Task: estimate the r²SCAN on HSE06 geometries result for the Y_Zr–Nb_Zr pair in monoclinic ZrO₂ (charge +1, spin 1/2, about C1 symmetry, nucleus: Zr with 7 O at 2.03 to 2.34 Å, 2.17 Å from the atom with the most spin).
Answer: quadrupolar coupling constant of ⁹¹Zr 22.5 MHz and spin-up minus spin-down electron count in the atom's Voronoi cell -0.016 electrons

Task: estimate the PBE0-D3(BJ)/SMD//B3LYP-D4 result for the aqueous oxidation of the Si-Si bond of Si(OH)3-Si(SiH3)2GeH3 (a cluster model of SiGe) by H2O2 (3 further explicit waters, etchant at 1 mol/L, multistep oxidation) (remark: this method missed its lab check; the change with temperature is unreliable).
Answer: decadic logarithm of the Eyring–Polanyi rate per bond in s⁻¹ at 80 °C with etchant at 1 mol dm⁻³ -1.7

Task: estimate the transition-state theory on r²SCAN+rVV10 result for the etch step (*N)2SiF2 + HF(g) → (*N)SiF3 + *NH (HF breaking the Si-N back bond, with a neighbouring group of the surface as the proton's relay; once the site has reacted with 1 HF) on Si₃N₄ (amorphous, surface NH₂: 4.3 nm⁻², surface NH: 4.3 nm⁻²) (at the Si that starts bonded to F at 1.59, F at 1.60, N at 1.72 and N at 1.73 Å, whose 1.73 Å bond breaks, 1.16 nm² cell) (remark: this method missed its lab check on barriers; its edge-sharing tetrahedra may be unusually reactive; one patch of a glass that a learned potential made; one site of one small amorphous model; the surface is metastable, as it has a lower form).
Answer: common logarithm of the rate in s⁻¹ per empty site for crossing the barrier from the gas at 1 Torr and 250 °C 0.6, common logarithm of the rate in s⁻¹ per empty site for crossing the barrier from the gas at 1 Torr and 600 °C 1.7, log10 k (k in s⁻¹, reaction from the adsorbed state, 25 °C) -4.8, log10 k (k in s⁻¹, reaction from the adsorbed state, 250 °C) 3.0 and log10 k (k in s⁻¹, reaction from the adsorbed state, 600 °C) 7.2

Q: What does r²SCAN+rVV10 give for the reaction Hf-O + H2S → Hf-SH + H-O of one molecule with one Hf-O bond in amorphous phase of HfSiO₄ (at one 2.09 Å bond picked for a low transition state, with the attacked Hf bonded to 6 O, and the leaving O to 3 Hf at angles of 97° and 151° to the bond, with the molecule beside it, before it reacts) (remark: a learned potential made the glass)?
A: The q_Bader(attacked Hf) is 2.55 e, the leaving O Bader charge is -1.30 e, the Bader effective charge of the S atom originating from the molecule is -0.28 e and the AIM charge on the hydrogen atom being transferred is 0.08 e.

Q: What does DD-r²SCAN give for B on Ga's site next to a vacancy of N in wurtzite GaN (P63mc) (net spin 0 μB at charge +3 and 1 μB at charge +2) (remark: one charge is never the lowest (negative U); from an extrapolated curve; such barriers missed their lab check, and real ones can be far lower)?
A: The height of the crossing point above the initial-state minimum in the configuration coordinate diagram, electron capture at q = +3 is 0.67 eV.

Q: What does HSE06 on r²SCAN geometries give for a Ga atom (bonded to 4 O at 1.82 to 1.89 Å) (the lower in coupling of 2 such) in amorphous In-Ga-Zn-O (In:Ga:Zn = 2:1:3) (defect-free, quenched sample 3) (remark: such values missed their lab check; a learned potential made the glass)?
A: The gallium-71 quadrupolar coupling C_Q is -22.7 MHz.

Q: What does PBEsol on HSE06 geometries give for the Ga_Hf–F_O pair in ordered Hf₀.₅Zr₀.₅O₂ (Pc) (polar orthorhombic phase, Hf and Zr in alternate (001) planes, charge +1, spin 1/2, on the O site with 2 Hf and 1 Zr at a mean 2.11 Å, about C1 symmetry, nucleus: Ga with 5 O at 1.89 to 2.05 Å, part of the defect, 2.02 Å from the atom with the most spin) (remark: a lower, rearranged state exists; the isotropic part lacks core polarization)?
A: The A_iso(⁶⁹Ga) is -74.4 MHz and the axial hyperfine coupling constant b of ⁶⁹Ga (with A∥ = a + 2b) is -0.84 MHz.

Task: estimate the RPBE//rev-vdW-DF2 result for the reaction MoOCl3* → MoOCl2* + Cl* on Si-terminated Mo5Si3(110) (remark: the barrier may be too low, as DFT didn't follow the whole path).
Answer: transition-state energy referenced to the vapour-phase reactant -1.47 eV

Q: What does rev-vdW-DF2 give for the band of the symmetric N-H stretch of NH2 bonded to Si (4 modes per cell) at the reacting site before the step N-H* + MoO2Cl2 → N-MoO2Cl* + HCl on Si(100)-(2×1) with 0.5 ML NH₂ and 0.5 ML H (one of each on every dimer, NH₂ all on one side of the row) (1.2 nm² cell) (remark: not checked against measurements)?
A: The per-cell infrared absorption intensity for light polarized normal to the surface is 12 km/mol.

Q: What does LC-ωPBE-D3(BJ)/SMD//B3LYP-D4 give for the SiF₃-SiF₃ silicon cluster model with its Si-Si bond oxidized by HO₂⁻ in aqueous solution (3 further explicit waters, etchant at 1 mol/L, an alternative to the lowest path found, multistep oxidation) (remark: this method missed its lab check)?
A: The Gibbs free energy barrier at 25 °C (largest rise from the reactants or any preceding minimum) is 56.0 kJ mol⁻¹.

Task: estimate the DD-PBE0 on HSE06 geometries result for Sc on Si's site next to interstitial O in 4H-SiC (P63mc) (4H polytype, charge +1, spin 1, on the quasi-cubic site of Si, about C1 symmetry) (remark: the ground state is unsure).
Answer: total spin-up minus spin-down population of the C atoms 1.66 electrons, total spin-up minus spin-down population of the O atoms 0.09 electrons, total spin-up minus spin-down population of the Sc atoms 0.16 electrons and total spin-up minus spin-down population of the Si atoms 0.10 electrons

Q: What does PBEsol on r²SCAN geometries give for V_Zr migration in cubic ZrC (Fm-3m) (self-diffusion, rich limits set by the pure elements or spontaneous vacancies, ignoring other compounds) (remark: the same calculation in r2SCAN missed its lab check; a lower resting form isn't counted; diffusion in real samples may be far faster)?
A: The Q with thermal equilibrium vacancies (Zr-rich limit) is 12.04 eV and the Q with thermal equilibrium vacancies (C-rich limit) is 11.07 eV.

Q: What does HSE06 (partly with r²SCAN force constants) + T-matrix and Boltzmann transport give for an Alᵢ center in β-Ga₂O₃ (charge +3, no free-carrier scattering, 1e20 defects/cm³, averaged over directions) (remark: the same calculation in r2SCAN missed its lab check on dopants that give free carriers; the defect's scattering is probably a little low)?
A: The lattice thermal conductivity at room temperature with defect scattering from force-constant changes only (defect mass neglected) is 11.2 W/(m·K).

Task: estimate the r²SCAN molecular dynamics result for the recoil ejection of Hf from the surface of amorphous HfO2 with 6.7 OH per nm², then modified (OH replaced by Cl: 3.3 per nm²) (kick along the outward normal to the Hf atom, which has 5 Hf-O and 2 Hf-Cl bonds to the surface and lies 3.39 Å below the highest atom, 1.19 nm² cell at 0 K, one trajectory after a recoil of 15.57 eV, the departing fragment being the kicked atoms with any ligands that hung on them, less any that have broken away) (remark: may be off, as the trajectory didn't conserve energy well; a learned potential made the glass).
Answer: restoring (binding) force on the ejecting fragment at 494.31 fs 4.47 eV/Å and restoring (binding) force on the ejecting fragment at 556.88 fs 0.67 eV/Å

Task: estimate the HSE06 on r²SCAN geometries result for an O atom (bonded to 3 Ga; 3.40 Å from the defect) at an O vacancy (charge 0; the missing O was bonded to 3 Ga; nearest metals Ga at 1.6 Å, Ga at 1.7 Å, Ga at 2.3 Å, Ga at 3.2 Å and Ga at 3.3 Å) in gallium zinc oxide (amorphous, 5 Ga per 1 Zn) (remark: such values missed their lab check; a learned potential made the glass; includes a lasting rearrangement of the glass).
Answer: ¹⁷O quadrupole coupling C_Q (eQV_zz/h) 5.80 MHz

Task: estimate the r²SCAN with half a core hole result for an O atom (neighbours Zn at 1.88 Å (which has 3 O), In at 2.06 Å (4 O), In at 2.12 Å (5 O); 2.43 Å from the defect) at an O vacancy (charge +2; the missing O was bonded to 3 In and 1 Ga; nearest metals In at 2.4 Å, In at 2.5 Å, Ga at 2.6 Å, In at 2.8 Å and Zn at 3.4 Å) in amorphous In-Ga-Zn-O (In:Ga:Zn = 5:1:6) (remark: such values missed their lab check; a learned potential made the glass).
Answer: chemical shift of the O K absorption edge onset vs. the same atom with the defect absent -0.15 eV and O K-edge absorption centroid shift relative to the same atom without the defect -0.29 eV